According to DFT-r2SCAN, neutral antisite tellurium on the mercury sublattice (site 3 of 3) in magnesium mercury zinc telluride (MgHg$_3$Zn$_2$Te$_6$) (space group #156) (36-atom supercell, referenced to the pure elements) (remark: doubtful: it includes the strain energy of another functional's geometry) has a defect formation enthalpy ΔH$_f$ of 1.83 eV.

According to MS2, a free-standing 2D crystal of tin mercury selenide (SnHgSe$_2$) (space group #160) (3 monolayers) (remark: doubtful) has a work function of 4.27 eV.